otherwise H-terminated Si(001)-2×1, band of the Ge-Si stretch of SiH2 bonded to C and Ge (one mode per cell) at the reacting site after the step SiH3CH3(g) → SiH2CH3* + H* (at the two atoms of one dimer (bare Ge and bare Ge)), A_cell = 2.4 nm² by DFT-PBEsol (remark: not checked against measurements; the product may have lower forms; rough, from few k-points) -> absolute IR intensity A per cell (E ∥ surface, both directions summed) 0.7 km/mol
β-Si3N4(0001) surface terminated with 6.0 NH2 and 6.0 NH per nm², band of the rock of NH2 bonded to two Si (one mode per cell) at the reacting site before the step N-MoF5* + NH3 → N-MoF4(NH2)* + HF (earlier: MoF6 binds at N-H and loses F as HF; one surface proton had also moved), A_cell = 1.5 nm² by DFT-PBEsol (remark: not checked against measurements; less sure, as it couples to atoms that were held; rough, from few k-points) -> absolute IR intensity A per cell (E ∥ surface, both directions summed) 110 km/mol
Si0.5Ge0.5(100)-(2×1), with one H on each dimer atom, band of the bend of GeH bonded to Ge and two Si (2 modes per cell) at the reacting site before the step Si-H* + HfCl4 → Si-HfCl3* + HCl, 1.2 nm² cell by DFT-PBEsol (remark: not checked against measurements; one random arrangement of the alloy; rough, from few k-points) -> absolute IR intensity A per cell (E ∥ surface, both directions summed) 770 km/mol
hydroxylated (101) face of α-cristobalite SiO2 with 4.9 OH nm⁻² present as single silanols, band of the torsion of OH bonded to Si (the 3rd highest in wavenumber of 3 such; one mode per cell) at the reacting site after the step O-H* + SiMe2(NMe2)2 → O-SiMe(NMe2)2* + CH4, A_cell = 1.6 nm² by rev-vdW-DF2 (remark: not checked against measurements; the product may have lower forms; less sure, as it couples to atoms that were held) -> out-of-plane IR intensity per cell 1.5 km/mol
AlN(10-10) with 1 ML OH atop surface Al and 1 ML H atop surface N (one per site), band of the bend of OH bonded to Al (mixed with the Al-O stretch of OH bonded to Al; 6 modes per cell), A_cell = 0.9 nm² by rev-vdW-DF2 (remark: not checked against measurements) -> out-of-plane IR intensity per cell 120 km/mol
hydroxyl-covered α-Al2O3(1-102) with terminal OH at 4.1/nm² and bridge-bonded OH at 4.1/nm², band of the Al-O stretch of OH bonded to Al (mixed with the motion of the slab's own bonds; 5 modes per cell), A_cell = 1.2 nm² by r²SCAN+rVV10 (remark: not checked against measurements) -> out-of-plane IR intensity per cell 180 km/mol
OH-covered monoclinic HfO2(-111) (2.3 terminal OH nm⁻², 2.3 bridging OH nm⁻²), band of the O-H stretch of hydrogen-bonded OH bonded to two Hf (one mode per cell) at the reacting site before the step O-H* + SiMe3Cl → O-SiMe3* + HCl, A_cell = 1.3 nm² by DFT-PBEsol (remark: not checked against measurements; rough, from few k-points) -> absolute IR intensity A per cell (E ∥ surface, both directions summed) 2500 km/mol
hydrogen-terminated diamond (111) surface with one H on each surface C, band of the bend of CH bonded to three C (mixed with the motion of the slab's own bonds; 32 modes per cell), A_cell = 0.9 nm² by DFT-PBEsol (remark: not checked against measurements) -> out-of-plane IR intensity per cell 0.0 km/mol
TiN(111), with a full layer of NH in the places of the next N, band of the bend of NH bonded to three Ti (the 2nd highest in wavenumber of 3 such; 10 modes per cell), A_cell = 0.9 nm² by rev-vdW-DF2 (remark: not checked against measurements; an idealized termination; less sure, as it couples to atoms that were held) -> out-of-plane IR intensity per cell 0.0 km/mol
hydroxylated MgO(111), with 13.1 bridging OH per nm², band of the bend of OH bonded to three Mg and Mo (the lower in wavenumber of 2 such; one mode per cell) at the reacting site after the step O-H* + MoO2Cl2 → O-MoO2Cl* + HCl, A_cell = 0.9 nm² by rev-vdW-DF2 (remark: not checked against measurements; the product may have lower forms) -> out-of-plane IR intensity per cell 0.0 km/mol
amorphous InGaZnO4 with 6.9 OH per nm², band of the bend of OH bonded to two Zn (the 2nd highest in wavenumber of 3 such; one mode per cell), 1.2 nm² cell by rev-vdW-DF2 (remark: not checked against measurements; one small patch, and a learned potential made the glass) -> out-of-plane IR intensity per cell 0.1 km/mol
GaN(10-10), with one F on each top Ga and one H on each top N, band of the antisymmetric Ga-N stretch of NH bonded to three Ga (mixed with the skeletal bend at NH bonded to three Ga; skeletal bend at Ga bonded to F and three N; 11 modes per cell), 1.0 nm² cell by DFT-PBEsol (remark: not checked against measurements; less sure, as it couples to atoms that were held) -> out-of-plane IR intensity per cell 1.8 km/mol
H-covered Ge(001)-2×1, with its top layer of Si, band of the twist of SiH2 bonded to two Ge (2 modes per cell) at the reacting site before the step H* + H* → H2(g) (with both atoms from the first of two neighbouring top atoms that aren't dimerised (SiH-H and SiH-H); each site atom also has an outer H), A_cell = 2.6 nm² by r²SCAN+rVV10 (remark: not checked against measurements; this method's intensities are noisy on Si and Ge, and weak ones by twofold or more) -> out-of-plane IR intensity per cell 0.0 km/mol